| Compound | Symmetry | Case | Method | Remark | Result |
|---|---|---|---|---|---|
| substitutional Ga on an Al site near the amorphous Al2O3/amorphous InGaZnO4 interface | - | 4.9 Å into the amorphous Al2O3 from interface 2, at a site bonded to 5 O | r²SCAN | one site in one model; shallow levels aren't counted | stable charge across the gap of amorphous InGaZnO4 0.00 e |
| amorphous indium gallium zinc oxide with an atomic ratio of In:Ga:Zn = 2:1:2 | - | O atom (bonded to 4 Zn; to 3 Zn without the defect; 3.98 Å from the defect) at interstitial H (charge -1; as a hydroxyl; nearest metals Zn at 2.6 Å, In at 2.6 Å, In at 2.9 Å, In at 2.9 Å and In at 3.0 Å) | LAK on r²SCAN geometries | such values missed their lab check; a learned potential made the glass; it may ionize in a larger cell; metals trap two of the electrons, and in HSE06 such forms are almost never as stable as charge +1 | quadrupole coupling C_Q of ¹⁷O 3.23 MHz |
| TS of the protolysis IrCl3(g) + N2H4(g) → Ir(NH2NH)Cl2(g) + HCl(g) | - | triplet path, step 1 of 2 | ωB97X-D3(BJ) | - | magnitude of the imaginary frequency 144 cm-1; Cl-H distance (additional bond between the two reactants) 2.02 Å; Cl-H Mayer bond order (additional bond between the two reactants) 0.24; total Hirshfeld charge on the first reactant's atoms -0.47 e; net spin population on the first reactant's atoms 1.95 |
| monoclinic ZrO2 | P2_1/c | complex of substitutional Ga on the Zr site and substitutional N on the O site, charge +1, spin 1/2, on the O site with 3 Zr at a mean 2.09 Å, about C1 symmetry, nucleus: Zr with 7 O at 2.02 to 2.37 Å, 3.29 Å from the atom with the most spin | DD-PBE0 on HSE06 geometries | this charge is never the stable one; the isotropic part lacks core polarization | axial ⁹¹Zr hyperfine coupling b (A∥ = a + 2b) -2.07 MHz |
| Rh(CH2CHCH)(CO)2(ads) on Rh(100) | - | - | rev-vdW-DF2 | this method missed its lab check | formation energy (against Rh(s), CH4(g), H2O(g) and H2(g)) 4.23 eV |
| fluorinated hexagonal (wurtzite) ZnO(10-10) with a surface F density of 11.9 nm⁻² | - | Cl atom (in Cl3Zr; bonded to Zr, and to 2 Zn of the surface) of reacted ZrCl4 (split into Cl3F2Zr (with F2 from the slab, on O and Zn) and Cl (on Zn)), coverage 0.75 per nm² | r²SCAN ΔSCF on r²SCAN+rVV10 geometries | its lab check passed, but had no case like this; the surface is metastable, as it has a lower form; other products may be lower | core-level Cl 2p3/2 binding energy (from the vacuum level of the adsorbate-free surface, calibrated to one measured line) 205.86 eV |
| β-Ga2O3 | C2/m | complex of substitutional Hf on the Ga site and a Ga-site vacancy, on the Ga site with 4 O neighbours at a mean 1.84 Å and the Ga site with 4 O neighbours at a mean 1.84 Å, net spin 2 μB at charge 0 and 1 μB at charge -1 | HISS | it has rearranged away from the named sites; one charge is never the lowest (negative U); the host also self-traps holes; such values missed their lab check | emission width at 0 K (hole capture at charge -1) 0.59 eV |
| hydroxylated α-Al2O3(0001), with 15.3 bridging OH per nm² | - | Br atom (bonded to Ga; accepting 2 H bonds from O; one of 3 alike) of intact adsorbed GaBr3, coverage 0.73 per nm² | r²SCAN+rVV10 | - | bond length Br-Ga 2.33 Å; shortest hydrogen-bond length from H to its acceptor (accepted from O) 2.46 Å; height above the adsorbate-free surface's top heavy atom 3.0 Å |
| clean Pd(111) | - | O atom (in C6H5CoO; bonded to C) of the adsorbed product of the step CoCp(CO)2 → Co(C5H5)(CO)* + CO*, coverage 0.95 per nm² | RPBE ΔSCF on r²SCAN+rVV10 geometries | its lab check passed, but had no case like this; may be in another magnetic state; the product may have lower forms | core-level O 1s binding energy (from the Fermi level, calibrated to one measured line) 531.10 eV |
| Mo3Si | Pm-3n | Ti in solid solution, rich limits set by the pure elements or spontaneous vacancies, ignoring other compounds | PBEsol on r²SCAN geometries | the same calculation in r2SCAN missed its lab check | equilibrium activation energy of diffusion by Mo vacancies, from its most stable site (Mo-rich) 5.55 eV; equilibrium activation energy of diffusion by Mo vacancies, from its most stable site (Si-rich) 5.05 eV |
| a-InZnO (In:Zn = 5:1) | - | O atom (bonded to 3 In and 1 Zn; 2.91 Å from the defect) at interstitial H (charge -1; as H on metal; nearest metals In at 1.8 Å, In at 2.1 Å, In at 2.8 Å, In at 3.1 Å and In at 3.2 Å) | LAK on r²SCAN geometries | such values missed their lab check; a learned potential made the glass; usually not the lowest form at this charge | quadrupole coupling C_Q of ¹⁷O 2.72 MHz |
| clean Si0.5Ge0.5(001)-2×1 | - | band of the Si-Si stretch of SiH2 bonded to C and Si (mixed with the motion of the slab's own bonds; one mode per cell) at the reacting site after the step SiH3CH3(g) → SiH2CH3* + H* (at the two atoms of one dimer (bare Si and bare Si)), 2.5 nm² cell | r²SCAN+rVV10 | the product may have lower forms | harmonic wavenumber 465 cm-1 |
| Ga dangling bond backed by two As atoms and one O atom near the Al2O3 interface with the cation-terminated (001) face of In0.5Ga0.5As | - | 0.5 Å into the In0.5Ga0.5As from interface 2, the lower cation-terminated (001) face of In0.5Ga0.5As against Al2O3, total charge -1, reaction: Ga-H → bare Ga + H in a nearby bond | HSE06 | one path at one site in one model; the bonds that change differ from those named; not checked against measurements | forward barrier 1.35 eV; reverse barrier 0.47 eV; reaction energy (final less initial state) 0.88 eV |
| 2H-MoS2 | - | substitutional Ti on the Mo site, net spin 1 μB at charge -1 and 0 μB at charge -2 | DD-r²SCAN | an unsure charge correction; such values missed their lab check | relaxation energy (charge -1, from the geometry of charge -2) 0.02 eV; Huang Rhys factor (charge -1, from the geometry of charge -2) 0.59; effective phonon energy (charge -1, along the -1/-2 configuration coordinate) 28 meV; relaxation energy (charge -2, from the geometry of charge -1) 0.02 eV; Huang Rhys factor (charge -2, from the geometry of charge -1) 0.58; effective phonon energy (charge -2, along the -1/-2 configuration coordinate) 28 meV |
| gas-phase dissociative ionization e⁻ + SbCl3(NMe3) → SbCl2(NMe3)⁺ + Cl + 2 e⁻ | - | - | CCSD(T)//ωB97X-D3(BJ) | not checked against measurements | thermochemical threshold energy at 0 K 9.44 eV |
| (Nd, Al) co-substituted perovskite BaTiO3 (1 Nd on Ba sites and 1 Al on Ti sites per 8 formula units) | - | one quasi-random cell, stress-free | HSE06 on r²SCAN+rVV10 geometries | not checked against measurements; the frozen 4f shell biases this method | energy relative to 0.875 perovskite BaTiO3 + 0.125 perovskite NdAlO3 129.7 meV per formula unit |
| reaction Mo(CH2CHCH2)Cp(CO)2* → Mo(CH2CHCH2)Cp(CO)* + CO* on Mo(321) precovered with 10.8 O per nm² | - | 1.67 nm² cell | optB88-vdW//rev-vdW-DF2 | the same calculation in rev-vdW-DF2 missed its lab check on clean surfaces' barriers; the barrier may be far too high, as the path may not begin at the reactant's lowest pose; the saddle has no imaginary mode on a rigid slab; the clean surface was searched harder than the layer; it binds differently on the clean surface | energy of the transition state less that on the clean surface, both relative to the gas 5.35 eV |
| an O vacancy near the interface of Hf0.5Zr0.5O2/SiO2 on Si(001) | - | 0.9 Å into the amorphous SiO2 from interface 2, the first interface of SiO2 with Hf0.5Zr0.5O2, at a site bonded to 1 Si + 1 Zr, Fermi level at the VBM of Si, against O2 molecules | HSE06 | one site in one model; not checked against measurements | formation energy (charge +1) 5.92 eV; formation energy (charge 0) 5.94 eV |
| MoP | P-6m2 | substitutional Sn on the P site | r²SCAN | - | Bader charge of Sn 0.07 e; magnetic moment of Sn 0 μB; relaxation volume 10.2 Å³; shortest Sn-Mo distance 2.61 Å; shortest Sn-P distance 3.14 Å |
| bare rutile TiO2(110) | - | ordered monolayer of the thiol C10H5F17S (R-SH → RS* + H*, R = 1H,1H,2H,2H-perfluorodecyl, H* on a surface anion), 2.61 molecules per nm², 1 per cell | r²SCAN+rVV10 on rev-vdW-DF2 geometries | this kind of calculation missed its lab check; sensitive to the slab's thickness; such changes were mostly too negative | change in work function on coating (the step in the vacuum level, with no band bending) 0.30 eV |
| the aqueous cleavage of the Si-Si bond of Si(OH)3-Si(SiH3)2GeH3 (a cluster model of SiGe) by HF2⁻ | - | 3 further explicit waters, etchant at 1 mol/L, associative path | ωB97M-V/SMD//B3LYP-D4 | this method missed its lab check | Gibbs energy of the product complex relative to the separated reactants (25 °C) -99.6 kJ/mol |
| SiC | F-43m | in uniaxial strain normal to (100), lateral lattice held | r²SCAN | past the first instability in r2SCAN | strain energy (at 33% tensile strain) 1181.4 meV/atom; strain energy (at 36% tensile strain) 1365.8 meV/atom; strain energy (at 39% tensile strain) 1549.6 meV/atom; strain energy (at 42% tensile strain) 1728.0 meV/atom |
| inward diffusion of F at the Si-terminated C54-TiSi2(111) surface | - | axes a < b < c, 1.5 F atoms/nm², from its most stable site up to 2.15 Å deep to that 2.15 to 4.3 Å deep | r²SCAN+rVV10 on rescaled rev-vdW-DF2 geometries | not checked against measurements; the clean surface is partly reconstructed; a lower route may have been missed; not the effective barrier, as the route passes a lower minimum that would trap the atom | energy of the saddle point relative to the starting site (without zero-point energy) 0.64 eV |
| gas-phase oxidative addition Ru(C2H5)Cp(CO) + HF → RuH(C2H5)CpF(CO) | - | - | ωB97X-D3(BJ) | - | Hirshfeld charge on the Ru in the first reactant 0.29 e; F-H distance (reacting bond in the second reactant) 0.93 Å; F-H Mayer bond order (reacting bond in the second reactant) 0.97; Hirshfeld charge on the F in the second reactant -0.22 e |